{"formula": "zinc-blende GaAs", "sg": "F-43m", "case": "N migration by the vacancy mechanism, path: the lowest for long-range travel, on As's site, paired with a vacancy of As, charge +1", "xc": "r²SCAN", "remark": "a rival form or path lies close; this method missed its lab check", "ΔP_min, lowest principal value of the transition-state elastic dipole tensor less the orientational average of the ground-state one (P > 0 for expansion) [eV]": -3.4, "ΔP_2 (ΔP_1 ≤ ΔP_2 ≤ ΔP_3), principal values of the saddle-point elastic dipole minus the orientation-averaged ground-state dipole, positive = expansive [eV]": 3.1, "ΔP_max, largest principal elastic dipole of the transition state after subtracting the orientation-averaged ground-state dipole (positive for dilatation of the crystal) [eV]": 12.9}
{"formula": "a-Ga-Zn-O (Ga:Zn = 1:5) containing an H_i defect", "case": "defect charge -1, H bridging two Zn at 1.67 and 1.80 Å, H to nearest O 2.71 Å", "xc": "r²SCAN", "remark": "a learned potential made the glass; this method's wavenumbers just missed their lab check", "frequency of the highest harmonic H mode [cm^-1]": 1444, "H Bader charge [e]": -0.45}